Relaxed structures from a DFT study of Mn on Ge's site at the Lomer edge dislocation in Ge (Fd-3m)

They can include metastable forms and reference structures, such as a clean host or a free molecule. Learned potentials proposed many of the starting structures, and made any amorphous part.

The defect in the dipole's cell (Ge559Mn, charge -1, net moment 4 μB), relaxed in r2SCAN:
560
Lattice="19.962 -20.1924 -2.0262 19.9653 20.1924 1.9898 0 0 16.0607" pbc="T T T"
Ge 33.313 -0.566 -0.072
Ge 19.93 -18.023 -0.019
Ge 22.081 -16.593 -0.021
Ge 18.02 -16.54 -0.016
Ge 20.479 -12.268 -0.019
Ge 24.491 -12.274 -0.024
Ge 16.591 -12.19 -0.014
Ge 12.665 -12.086 -0.012
Ge 26.562 -10.852 -0.026
Ge 10.654 -10.76 -0.01
Ge 14.66 -10.753 -0.014
Ge 18.56 -10.775 -0.016
Ge 22.491 -10.82 -0.022
Ge 8.645 -6.766 -0.008
Ge 12.641 -6.764 -0.012
Ge 16.518 -6.598 -0.014
Ge 20.396 -6.482 -0.02
Ge 24.426 -6.453 -0.024
Ge 28.556 -6.314 -0.027
Ge 32.657 -6.314 -0.031
Ge 10.642 -5.468 -0.01
Ge 6.78 -5.26 -0.008
Ge 14.505 -5.256 -0.012
Ge 18.355 -5.049 -0.017
Ge 22.337 -5.028 -0.021
Ge 26.399 -4.959 -0.025
Ge 34.813 -4.962 -0.032
Ge 30.603 -4.781 -0.028
Ge 9.391 -1.303 -0.009
Ge 11.886 -1.303 -0.01
Ge 5.616 -0.817 -0.002
Ge 15.656 -0.815 -0.015
Ge 1.573 -0.739 0.002
Ge 19.692 -0.74 -0.017
Ge 23.734 -0.69 -0.02
Ge 37.439 -0.677 -0.027
Ge 27.828 -0.562 -0.033
Ge 19.637 -19.447 1.988
Ge 22.314 -15.159 1.984
Ge 18.328 -15.129 1.991
Ge 20.376 -13.701 1.984
Ge 24.41 -13.742 1.982
Ge 16.548 -13.522 2.023
Ge 10.647 -9.42 1.996
Ge 14.663 -9.414 1.995
Ge 18.561 -9.383 1.994
Ge 22.495 -9.367 1.986
Ge 26.566 -9.348 1.982
Ge 30.607 -9.34 1.979
Ge 8.633 -8.098 1.998
Ge 12.657 -8.094 1.996
Ge 16.586 -7.968 1.994
Ge 20.49 -7.908 1.989
Ge 24.497 -7.92 1.984
Ge 28.579 -7.832 1.98
Ge 10.64 -4.167 1.997
Ge 6.863 -3.897 1.999
Ge 14.417 -3.894 1.995
Ge 18.173 -3.633 1.99
Ge 22.159 -3.594 1.986
Ge 26.273 -3.495 1.983
Ge 34.923 -3.492 1.976
Ge 30.61 -3.242 1.979
Ge 8.866 -2.593 1.997
Ge 12.412 -2.592 1.997
Ge 5.179 -2.218 2.003
Ge 16.098 -2.212 1.992
Ge 20.052 -2.149 1.989
Ge 24.076 -2.109 1.987
Ge 37.12 -2.112 1.971
Ge 28.24 -1.969 1.983
Ge 32.958 -1.956 1.976
Ge 8.251 1.974 2.001
Ge 13.02 1.975 1.994
Ge 4.052 2.117 2.005
Ge 17.206 2.117 1.99
Ge 21.253 2.162 1.987
Ge 25.249 2.228 1.984
Mn 32.744 2.323 1.979
Ge 35.813 2.267 1.975
Ge 29.009 2.599 1.981
Ge 10.636 3.238 1.998
Ge 6.269 3.494 2.001
Ge 14.997 3.495 1.994
Ge 19.131 3.599 1.99
Ge 23.148 3.636 1.987
Ge 26.969 3.889 1.982
Ge 30.98 4.001 1.977
Ge 34.225 4.161 1.977
Ge 8.615 7.823 1.999
Ge 12.673 7.823 1.997
Ge 16.761 7.917 1.993
Ge 20.78 7.916 1.988
Ge 24.682 7.978 1.984
Ge 28.623 8.084 1.981
Ge 10.643 9.329 1.998
Ge 14.688 9.338 1.995
Ge 18.765 9.364 1.992
Ge 22.708 9.397 1.986
Ge 26.616 9.411 1.983
Ge 24.738 13.582 1.984
Ge 16.825 13.734 1.995
Ge 20.856 13.701 1.989
Ge 22.897 15.131 1.987
Ge 18.912 15.158 1.992
Ge 30.684 5.401 3.934
Ge 20.023 -18.037 3.994
Ge 18.144 -16.552 3.996
Ge 22.131 -16.593 3.992
Ge 20.478 -12.27 3.996
Ge 24.492 -12.274 3.99
Ge 16.602 -12.17 4.026
Ge 12.653 -12.057 4.02
Ge 26.562 -10.853 3.989
Ge 18.571 -10.763 4.012
Ge 22.491 -10.822 3.992
Ge 10.642 -10.744 4.012
Ge 14.663 -10.745 4.009
Ge 8.645 -6.767 4.006
Ge 12.64 -6.763 4.003
Ge 16.518 -6.597 4.002
Ge 20.396 -6.483 3.997
Ge 24.426 -6.452 3.992
Ge 28.556 -6.314 3.989
Ge 32.657 -6.314 3.986
Ge 10.641 -5.468 4.005
Ge 6.78 -5.26 4.006
Ge 14.504 -5.255 4.003
Ge 18.355 -5.049 3.998
Ge 22.337 -5.028 3.995
Ge 26.399 -4.959 3.991
Ge 34.812 -4.961 3.983
Ge 30.603 -4.781 3.986
Ge 9.39 -1.303 4.004
Ge 11.885 -1.302 4.004
Ge 5.615 -0.817 4.009
Ge 15.656 -0.814 3.998
Ge 1.572 -0.741 4.01
Ge 19.693 -0.739 3.995
Ge 23.735 -0.688 3.992
Ge 37.439 -0.678 3.97
Ge 27.83 -0.56 3.998
Ge 33.312 -0.57 4.026
Ge 7.847 0.557 4.008
Ge 13.425 0.56 4.001
Ge 3.733 0.694 4.011
Ge 17.535 0.699 3.997
Ge 21.581 0.75 3.995
Ge 25.617 0.817 3.992
Ge 35.533 0.817 3.984
Ge 29.375 1.285 4.015
Ge 31.825 1.323 4.007
Ge 10.642 4.774 4.005
Ge 6.422 4.956 4.008
Ge 14.862 4.957 4.001
Ge 18.937 5.034 3.996
Ge 22.928 5.054 3.991
Ge 26.781 5.257 3.979
Ge 34.508 5.352 4.036
Ge 8.585 6.303 4.006
Ge 12.698 6.303 4.003
Ge 16.839 6.449 4
Ge 20.883 6.487 3.995
Ge 24.767 6.603 3.987
Ge 28.679 6.721 3.967
Ge 32.606 6.807 4.012
Ge 14.686 10.843 4.002
Ge 18.76 10.817 3.999
Ge 22.701 10.794 3.992
Ge 26.605 10.758 3.988
Ge 24.677 12.207 3.99
Ge 16.756 12.266 4.001
Ge 20.768 12.271 3.995
Ge 12.67 12.36 4.004
Ge 19.082 16.597 3.998
Ge 23.072 16.553 3.994
Ge 21.189 18.036 3.995
Ge 19.667 -19.446 6.003
Ge 22.321 -15.159 6
Ge 18.342 -15.133 6.005
Ge 20.381 -13.699 6.003
Ge 24.413 -13.741 5.998
Ge 16.512 -13.573 6.01
Ge 10.64 -9.412 6.018
Ge 14.662 -9.408 6.014
Ge 18.565 -9.376 6.017
Ge 22.495 -9.368 6.001
Ge 26.566 -9.349 5.997
Ge 30.607 -9.342 5.994
Ge 8.627 -8.093 6.017
Ge 12.654 -8.09 6.013
Ge 16.587 -7.964 6.011
Ge 20.494 -7.904 6.009
Ge 24.498 -7.921 5.999
Ge 28.579 -7.834 5.996
Ge 10.639 -4.166 6.012
Ge 6.863 -3.896 6.012
Ge 14.418 -3.892 6.009
Ge 18.174 -3.63 6.004
Ge 22.16 -3.591 6
Ge 26.27 -3.5 6.001
Ge 34.948 -3.519 6.005
Ge 30.602 -3.259 6.003
Ge 8.866 -2.592 6.012
Ge 12.412 -2.592 6.011
Ge 5.18 -2.216 6.016
Ge 16.098 -2.21 6.006
Ge 20.053 -2.147 6.003
Ge 24.077 -2.106 6
Ge 37.126 -2.108 5.982
Ge 28.24 -1.979 6.001
Ge 32.968 -2.016 6.007
Ge 8.262 1.972 6.015
Ge 13.017 1.975 6.009
Ge 4.087 2.112 6.019
Ge 17.193 2.116 6.005
Ge 21.22 2.159 6.002
Ge 25.175 2.22 5.998
Ge 36.032 2.22 5.984
Ge 28.849 2.607 5.993
Ge 32.379 2.558 6.015
Ge 10.639 3.238 6.012
Ge 6.288 3.494 6.015
Ge 14.991 3.496 6.009
Ge 19.111 3.601 6.005
Ge 23.1 3.64 6.001
Ge 26.849 3.909 5.997
Ge 34.358 3.908 5.989
Ge 30.636 4.168 5.989
Ge 8.616 7.823 6.013
Ge 12.673 7.823 6.011
Ge 16.761 7.916 6.007
Ge 20.781 7.916 6.001
Ge 24.684 7.976 5.994
Ge 28.632 8.073 5.975
Ge 10.643 9.329 6.012
Ge 14.688 9.338 6.009
Ge 18.765 9.363 6.005
Ge 22.709 9.396 5.998
Ge 26.622 9.403 5.986
Ge 24.738 13.582 5.997
Ge 16.824 13.734 6.007
Ge 20.856 13.701 6.003
Ge 22.896 15.131 6
Ge 18.912 15.158 6.004
Ge 20.034 -18.038 8.012
Ge 18.156 -16.552 8.013
Ge 22.138 -16.592 8.009
Ge 20.48 -12.271 8.011
Ge 24.491 -12.275 8.006
Ge 16.582 -12.204 8.016
Ge 12.657 -12.081 8.018
Ge 26.562 -10.854 8.004
Ge 10.645 -10.755 8.02
Ge 14.659 -10.755 8.016
Ge 18.555 -10.784 8.014
Ge 22.491 -10.822 8.008
Ge 8.639 -6.761 8.022
Ge 12.639 -6.758 8.018
Ge 16.519 -6.591 8.016
Ge 20.401 -6.473 8.011
Ge 24.425 -6.455 8.008
Ge 28.555 -6.32 8.007
Ge 32.66 -6.321 8.003
Ge 10.638 -5.465 8.02
Ge 6.776 -5.255 8.021
Ge 14.504 -5.252 8.017
Ge 18.357 -5.044 8.013
Ge 22.341 -5.022 8.009
Ge 26.398 -4.963 8.008
Ge 34.824 -4.981 8.006
Ge 30.603 -4.791 8.006
Ge 9.393 -1.305 8.02
Ge 11.886 -1.304 8.019
Ge 5.625 -0.82 8.026
Ge 15.655 -0.814 8.014
Ge 1.591 -0.747 8.027
Ge 19.692 -0.74 8.012
Ge 23.736 -0.69 8.009
Ge 37.476 -0.694 7.993
Ge 27.841 -0.554 8.005
Ge 33.375 -0.571 7.998
Ge 7.854 0.557 8.023
Ge 13.424 0.56 8.016
Ge 3.747 0.694 8.027
Ge 17.533 0.699 8.012
Ge 21.578 0.751 8.01
Ge 25.613 0.823 8.007
Ge 35.599 0.821 7.995
Ge 29.37 1.317 8.002
Ge 31.859 1.309 8.024
Ge 10.642 4.773 8.02
Ge 6.426 4.956 8.023
Ge 14.859 4.957 8.016
Ge 18.929 5.035 8.012
Ge 22.912 5.057 8.008
Ge 26.756 5.27 8.003
Ge 34.468 5.271 7.995
Ge 30.619 5.468 7.998
Ge 8.587 6.304 8.021
Ge 12.696 6.304 8.018
Ge 16.834 6.45 8.015
Ge 20.873 6.49 8.011
Ge 24.745 6.612 8.007
Ge 28.626 6.77 8.003
Ge 32.605 6.783 8.002
Ge 14.687 10.842 8.017
Ge 18.761 10.816 8.012
Ge 22.701 10.793 8.005
Ge 26.606 10.753 7.996
Ge 24.679 12.204 8.001
Ge 16.756 12.265 8.014
Ge 20.768 12.27 8.009
Ge 12.671 12.357 8.018
Ge 19.085 16.598 8.009
Ge 23.074 16.552 8.008
Ge 21.192 18.037 8.008
Ge 19.667 -19.446 10.02
Ge 22.321 -15.159 10.019
Ge 18.342 -15.133 10.022
Ge 20.381 -13.699 10.019
Ge 24.413 -13.741 10.014
Ge 16.512 -13.574 10.023
Ge 10.64 -9.411 10.022
Ge 14.661 -9.407 10.019
Ge 18.566 -9.376 10.011
Ge 22.493 -9.37 10.016
Ge 26.564 -9.352 10.013
Ge 30.606 -9.345 10.01
Ge 8.627 -8.092 10.027
Ge 12.654 -8.09 10.024
Ge 16.587 -7.964 10.02
Ge 20.494 -7.903 10.013
Ge 24.496 -7.924 10.015
Ge 28.577 -7.84 10.011
Ge 10.64 -4.166 10.028
Ge 6.864 -3.897 10.031
Ge 14.418 -3.893 10.026
Ge 18.174 -3.63 10.021
Ge 22.16 -3.592 10.018
Ge 26.274 -3.496 10.013
Ge 34.948 -3.509 10.006
Ge 30.611 -3.251 10.01
Ge 8.867 -2.592 10.028
Ge 12.413 -2.592 10.027
Ge 5.183 -2.217 10.034
Ge 16.098 -2.21 10.023
Ge 20.053 -2.147 10.02
Ge 24.077 -2.107 10.018
Ge 37.138 -2.114 10.002
Ge 28.244 -1.971 10.013
Ge 32.979 -1.982 10.006
Ge 8.266 1.972 10.031
Ge 13.017 1.974 10.024
Ge 4.093 2.112 10.035
Ge 17.192 2.116 10.02
Ge 21.217 2.159 10.018
Ge 25.171 2.221 10.015
Ge 36.047 2.219 10.005
Ge 28.844 2.601 10.011
Ge 32.391 2.592 10.011
Ge 10.64 3.238 10.028
Ge 6.292 3.495 10.031
Ge 14.99 3.496 10.024
Ge 19.109 3.602 10.021
Ge 23.096 3.642 10.017
Ge 26.845 3.91 10.012
Ge 34.38 3.916 10.008
Ge 30.622 4.171 10.01
Ge 8.615 7.822 10.029
Ge 12.672 7.822 10.026
Ge 16.759 7.917 10.023
Ge 20.776 7.917 10.017
Ge 24.674 7.984 10.014
Ge 28.606 8.102 10.012
Ge 10.643 9.327 10.027
Ge 14.686 9.337 10.025
Ge 18.763 9.363 10.02
Ge 22.701 9.401 10.016
Ge 26.602 9.426 10.013
Ge 24.741 13.576 10.013
Ge 16.834 13.721 10.028
Ge 20.858 13.699 10.017
Ge 22.9 15.127 10.015
Ge 18.914 15.158 10.018
Ge 20.023 -18.038 12.03
Ge 18.144 -16.553 12.029
Ge 22.131 -16.593 12.026
Ge 20.477 -12.272 12.029
Ge 24.491 -12.275 12.023
Ge 16.602 -12.169 12.005
Ge 12.653 -12.057 12.017
Ge 26.562 -10.854 12.021
Ge 18.571 -10.763 12.016
Ge 22.49 -10.824 12.025
Ge 10.641 -10.744 12.028
Ge 14.662 -10.745 12.024
Ge 8.645 -6.767 12.039
Ge 12.64 -6.762 12.033
Ge 16.518 -6.597 12.03
Ge 20.396 -6.482 12.025
Ge 24.425 -6.455 12.02
Ge 28.554 -6.32 12.015
Ge 32.659 -6.32 12.014
Ge 10.641 -5.467 12.036
Ge 6.78 -5.259 12.039
Ge 14.504 -5.255 12.033
Ge 18.356 -5.048 12.028
Ge 22.337 -5.028 12.025
Ge 26.398 -4.963 12.019
Ge 34.823 -4.979 12.007
Ge 30.603 -4.791 12.014
Ge 9.393 -1.304 12.036
Ge 11.886 -1.303 12.035
Ge 5.624 -0.819 12.042
Ge 15.655 -0.814 12.03
Ge 1.591 -0.748 12.044
Ge 19.692 -0.74 12.028
Ge 23.736 -0.689 12.025
Ge 37.476 -0.694 12.011
Ge 27.841 -0.554 12.021
Ge 33.375 -0.571 12.016
Ge 7.854 0.558 12.04
Ge 13.424 0.56 12.032
Ge 3.747 0.695 12.043
Ge 17.533 0.7 12.028
Ge 21.578 0.751 12.025
Ge 25.614 0.824 12.023
Ge 35.598 0.821 12.014
Ge 29.369 1.317 12.02
Ge 31.859 1.309 11.997
Ge 10.642 4.773 12.036
Ge 6.426 4.956 12.04
Ge 14.859 4.957 12.032
Ge 18.929 5.035 12.028
Ge 22.912 5.057 12.026
Ge 26.756 5.27 12.021
Ge 34.467 5.271 12.021
Ge 30.619 5.468 12.02
Ge 8.587 6.304 12.037
Ge 12.697 6.304 12.035
Ge 16.834 6.45 12.031
Ge 20.872 6.491 12.027
Ge 24.745 6.613 12.021
Ge 28.626 6.771 12.021
Ge 32.605 6.783 12.015
Ge 14.688 10.839 12.034
Ge 18.766 10.81 12.03
Ge 22.7 10.795 12.026
Ge 26.605 10.755 12.03
Ge 24.678 12.206 12.026
Ge 16.764 12.254 12.032
Ge 20.768 12.272 12.027
Ge 12.671 12.353 12.035
Ge 23.078 16.548 12.024
Ge 19.093 16.59 12.028
Ge 21.198 18.034 12.025
Ge 19.637 -19.446 14.036
Ge 22.314 -15.16 14.036
Ge 18.326 -15.131 14.036
Ge 20.374 -13.702 14.039
Ge 24.409 -13.742 14.031
Ge 16.547 -13.521 14.009
Ge 10.647 -9.42 14.045
Ge 14.663 -9.414 14.038
Ge 18.561 -9.384 14.035
Ge 22.495 -9.368 14.031
Ge 26.566 -9.348 14.027
Ge 30.607 -9.342 14.025
Ge 8.633 -8.098 14.046
Ge 12.657 -8.094 14.04
Ge 16.586 -7.968 14.038
Ge 20.49 -7.909 14.034
Ge 24.497 -7.921 14.029
Ge 28.579 -7.834 14.026
Ge 10.641 -4.167 14.044
Ge 6.864 -3.897 14.046
Ge 14.418 -3.894 14.041
Ge 18.173 -3.632 14.036
Ge 22.159 -3.593 14.032
Ge 26.27 -3.5 14.025
Ge 34.949 -3.519 14.007
Ge 30.602 -3.257 14.016
Ge 8.867 -2.592 14.044
Ge 12.412 -2.592 14.043
Ge 5.181 -2.216 14.05
Ge 16.098 -2.212 14.038
Ge 20.052 -2.148 14.036
Ge 24.076 -2.108 14.033
Ge 37.126 -2.108 14.022
Ge 28.239 -1.979 14.024
Ge 32.97 -2.015 14.007
Ge 8.263 1.973 14.047
Ge 13.017 1.974 14.04
Ge 17.193 2.116 14.036
Ge 21.22 2.159 14.033
Ge 25.175 2.219 14.032
Ge 36.031 2.22 14.025
Ge 28.847 2.607 14.028
Ge 32.378 2.558 14.006
Ge 10.639 3.238 14.044
Ge 6.288 3.494 14.047
Ge 14.991 3.496 14.04
Ge 19.111 3.601 14.036
Ge 23.1 3.64 14.034
Ge 26.848 3.909 14.027
Ge 34.357 3.909 14.028
Ge 30.635 4.169 14.03
Ge 8.615 7.822 14.046
Ge 12.673 7.822 14.043
Ge 16.762 7.916 14.04
Ge 20.782 7.915 14.037
Ge 24.684 7.977 14.034
Ge 28.63 8.074 14.047
Ge 10.643 9.327 14.044
Ge 14.688 9.337 14.042
Ge 18.767 9.361 14.04
Ge 22.709 9.397 14.033
Ge 26.621 9.405 14.039
Ge 24.738 13.583 14.032
Ge 16.833 13.723 14.035
Ge 20.857 13.701 14.037
Ge 22.897 15.133 14.034
Ge 18.913 15.159 14.039
Ge 4.087 2.113 14.052
Ge 13.425 0.559 16.047
Ge 17.535 0.698 16.043
Ge 21.581 0.749 16.04
Ge 25.616 0.816 16.037
Ge 35.536 0.82 16.025
Ge 29.371 1.285 16.007
Ge 31.822 1.324 16.013
Ge 14.862 4.957 16.048
Ge 18.937 5.034 16.045
Ge 22.928 5.054 16.043
Ge 26.78 5.257 16.045
Ge 34.508 5.354 15.98
Ge 16.839 6.449 16.047
Ge 20.883 6.486 16.044
Ge 24.766 6.604 16.041
Ge 32.605 6.807 16.004
Ge 14.687 10.842 16.049
Ge 18.761 10.817 16.046
Ge 22.701 10.794 16.04
Ge 26.605 10.758 16.039
Ge 24.677 12.207 16.038
Ge 16.757 12.265 16.048
Ge 20.768 12.271 16.042
Ge 12.67 12.358 16.05
Ge 19.085 16.598 16.048
Ge 23.073 16.554 16.043
Ge 21.192 18.039 16.044
Ge 7.848 0.557 16.054
Ge 3.734 0.695 16.058
Ge 10.642 4.774 16.052
Ge 6.422 4.956 16.056
Ge 30.681 5.403 16.084
Ge 8.585 6.303 16.053
Ge 12.698 6.303 16.051
Ge 28.678 6.723 16.055
